At the r²SCAN level, Y5PS4 in I4/m shows an avg. Bader charge (Y) of 1.76 e, an avg. Bader charge (P) of -2.12 e and an avg. Bader charge (S) of -1.67 e. According to r²SCAN, NbV2Pt9 in P4/mmm has an avg. Bader charge (Nb) of 1.73 e, an avg. Bader charge (V) of 1.39 e and an avg. Bader charge (Pt) of -0.50 e. According to r2SCAN+rVV10, Ba5YSe6 in C2/m has an avg. Bader charge (Ba) of 1.37 e, an avg. Bader charge (Y) of 1.94 e and an avg. Bader charge (Se) of -1.46 e. According to r²SCAN, Rb3AmO4 in P2/c has an avg. Bader charge (Rb) of 0.83 e, an avg. Bader charge (Am) of 2.35 e and an avg. Bader charge (O) of -1.21 e. According to r²SCAN, CaCrAs2 in R-3m has an avg. Bader charge (Ca) of 1.40 e, an avg. Bader charge (Cr) of 1.00 e and an avg. Bader charge (As) of -1.20 e. At the r²SCAN level, Ag2SeO4 in Fddd shows an avg. Bader charge (Ag) of 0.73 e, an avg. Bader charge (Se) of 2.90 e and an avg. Bader charge (O) of -1.09 e. According to r²SCAN, Co2TiIn in Fm-3m has an avg. Bader charge (Co) of -0.67 e, an avg. Bader charge (Ti) of 1.33 e and an avg. Bader charge (In) of 0.01 e. According to r²SCAN, CaLa6Mg5 in Cmmm has an avg. Bader charge (Ca) of 0.93 e, an avg. Bader charge (La) of 0.54 e and an avg. Bader charge (Mg) of -0.83 e. According to r²SCAN, Ag4In3Sn in Pmm2 has an avg. Bader charge (Ag) of -0.34 e, an avg. Bader charge (In) of 0.37 e and an avg. Bader charge (Sn) of 0.25 e. At the r2SCAN+rVV10 level, ReH2Br6 in P2_1/c shows an avg. Bader charge (Re) of 1.45 e, an avg. Bader charge (H) of 0.28 e and an avg. Bader charge (Br) of -0.34 e. According to r²SCAN, VMnNiPt in Pmmm has an avg. Bader charge (V) of 1.08 e, an avg. Bader charge (Mn) of 0.55 e, an avg. Bader charge (Ni) of -0.28 e and an avg. Bader charge (Pt) of -1.35 e. At the r2SCAN+rVV10 level, NaTl2CdCl5 in Cmc2_1 shows an avg. Bader charge (Na) of 0.87 e, an avg. Bader charge (Tl) of 0.75 e, an avg. Bader charge (Cd) of 1.22 e and an avg. Bader charge (Cl) of -0.72 e. At the r²SCAN level, SrCaPd2Ga2 in P-3m1 shows an avg. Bader charge (Sr) of 1.39 e, an avg. Bader charge (Ca) of 1.39 e, an avg. Bader charge (Pd) of -1.22 e and an avg. Bader charge (Ga) of -0.18 e. At the r2SCAN+rVV10 level, RbSb2Te4 in P-1 shows an avg. Bader charge (Rb) of 0.80 e, an avg. Bader charge (Sb) of 0.56 e and an avg. Bader charge (Te) of -0.48 e. At the r²SCAN level, YSc5In6 in Immm shows an avg. Bader charge (Y) of 1.31 e, an avg. Bader charge (Sc) of 1.25 e and an avg. Bader charge (In) of -1.26 e. At the r²SCAN level, Ta2C in Pbcn shows an avg. Bader charge (Ta) of 1.05 e and an avg. Bader charge (C) of -2.10 e.